DFT results

BrHfN, two-dimensional crystal, +1% biaxial strain in its plane by PBE0@PBE => ionisation energy 7.19 eV